Computed values

| Formula | Symmetry | System | Method | Remark | Result |
|---|---|---|---|---|---|
| YbPd2Pt | P4/mmm | - | r2SCAN | doubtful | density of electronic states g(E) within roughly 0.4 eV on either side of the Fermi level 4.351 states/eV per atom; G$_{Hill}$ 54.95 GPa; Young's modulus E in the Hill approximation 146.4 GPa; VRH Poisson's ratio 0.332; polycrystalline longitudinal elastic wave velocity v$_l$ 3.918 km s⁻¹; aggregate shear-wave velocity V$_S$ 1.963 km s⁻¹ |
| tetragonal Sc$_4$ZrPd$_5$ | P4/mmm | Mg$_{Sc}$ (site 2 of 2), dopant: Mg, 12.5% | r2SCAN | - | density of electronic states g(E) within roughly 0.4 eV on either side of the Fermi level 0.704 states/eV per atom |
| NbIr | Pnma | - | TASK | - | density of electronic states g(E) within roughly 0.4 eV on either side of the Fermi level 0.574 states/eV per atom |
| beta-W-type Nb$_3$In | - | Au$_{In}$, dopant: Au, 12.5% | r2SCAN+SOC | - | density of electronic states g(E) within roughly 0.4 eV on either side of the Fermi level 1.196 states/eV per atom |
| hexagonal Sc$_6$CuTe$_2$ | P-62m | - | LDA | - | density of electronic states g(E) within roughly 0.4 eV on either side of the Fermi level 1.177 states/eV per atom |
| trigonal TiPt$_4$Se$_5$Te$_5$ | P3m1 | P$_{Te}$ (site 2 of 5), dopant: P, 20% | rVV10 | - | density of electronic states g(E) within roughly 0.4 eV on either side of the Fermi level 0.397 states/eV per atom; net spin magnetisation per cell 0.000 μB; maximum spin magnetic moment on a single atom 0.000 μB |
| monoclinic Sb$_2$AsS$_2$ | C2/m | - | rev-vdW-DF2 | - | density of electronic states g(E) within roughly 0.4 eV on either side of the Fermi level 0.049 states/eV per atom |
| Mg14GaSn | P4/mmm | - | r2SCAN+rVV10 | - | density of electronic states g(E) within roughly 0.4 eV on either side of the Fermi level 0.378 states/eV per atom |
| Hf2Ta2S3Se5 | Pm | - | rev-vdW-DF2 | - | density of electronic states g(E) within roughly 0.4 eV on either side of the Fermi level 0.358 states/eV per atom |
| tetragonal Zr$_2$AgAl | P4/mmm | Al$_{i}^{×}$, 32-atom simulation cell | PBEsol | - | density of electronic states g(E) within roughly 0.4 eV on either side of the Fermi level 0.697 states/eV per atom |
| rhombohedral In$_2$Ga$_2$BAs$_5$ | R3m | Si$_{As}$ (next to 1 Ga and 3 In), dopant: Si, 20% | HSE06 | - | density of electronic states g(E) within roughly 0.4 eV on either side of the Fermi level 0.129 states/eV per atom |
| tetragonal Y$_2$FeCo$_3$Si$_4$ | P-4m2 | Va$_{Si}^{×}$ (next to 2 Co, 2 Fe and 1 Si), 40-atom simulation cell | PBEsol | - | density of electronic states g(E) within roughly 0.4 eV on either side of the Fermi level 0.681 states/eV per atom; electron spin polarization in an energy window around E$_F$ -8.30 %; net spin magnetisation per cell 3.147 μB; maximum spin magnetic moment on a single atom 1.597 μB |
| cubic scandium nitride | - | - | LDA | - | density of electronic states g(E) within roughly 0.4 eV on either side of the Fermi level 0.044 states/eV per atom |
| orthorhombic ZrGaAl | Pnma | - | r2SCAN | - | density of electronic states g(E) within roughly 0.4 eV on either side of the Fermi level 0.267 states/eV per atom |
| orthorhombic Ta$_6$NbMo | Cmmm | Cr$_{Mo}$, substitution level 1/4 | r2SCAN+rVV10 | - | density of electronic states g(E) within roughly 0.4 eV on either side of the Fermi level 1.209 states/eV per atom |
| hexagonal ZrCu$_2$Ga | P6$_3$/mmc | Ti$_{Zr}$, substitution level 1/8 | BEEF-vdW | - | density of electronic states g(E) within roughly 0.4 eV on either side of the Fermi level 0.464 states/eV per atom |
| monoclinic SnGe$_{11}$ | Pm | Al$_{Ge}$ (site 1 of 11), substitution level 1/44 | r2SCAN | - | density of electronic states g(E) within roughly 0.4 eV on either side of the Fermi level 0.105 states/eV per atom |
| Ti6Ni7Al16 | Fm-3m | neutral Ni-on-Al antisite (12-fold site), 29-atom cell | AM05 | - | density of electronic states g(E) within roughly 0.4 eV on either side of the Fermi level 0.493 states/eV per atom |
| orthorhombic Zr$_3$AlS | Cmcm | Al$_{i}^{×}$, 30-atom simulation cell | TASK | - | density of electronic states g(E) within roughly 0.4 eV on either side of the Fermi level 0.500 states/eV per atom |
| Sr2Pt4AlSi3 | P-4m2 | neutral Al-on-Sr antisite, 30-atom cell | PBEsol | - | density of electronic states g(E) within roughly 0.4 eV on either side of the Fermi level 0.476 states/eV per atom |
| orthorhombic SrRh$_2$SiGe | Cmme | Al$_{Si}$, substitution level 1/6 | r2SCAN+SOC | - | density of electronic states g(E) within roughly 0.4 eV on either side of the Fermi level 0.443 states/eV per atom |
| tetragonal Fe$_2$Co$_3$ | I4/mmm | - | mBEEF | - | density of electronic states g(E) within roughly 0.4 eV on either side of the Fermi level 0.416 states/eV per atom; electron spin polarization in an energy window around E$_F$ -33.98 %; maximum spin magnetic moment on a single atom 2.886 μB |
| tetragonal Mg$_2$Pt$_9$Ga | P4/mmm | Va$_{Pt}^{×}$ (site 2 of 4), 24-atom simulation cell | PBEsol | - | density of electronic states g(E) within roughly 0.4 eV on either side of the Fermi level 0.687 states/eV per atom |
| SrPt3Ga2 | P6/mmm | neutral Ga-on-Pt antisite, 36-atom cell | r2SCAN | - | density of electronic states g(E) within roughly 0.4 eV on either side of the Fermi level 0.317 states/eV per atom |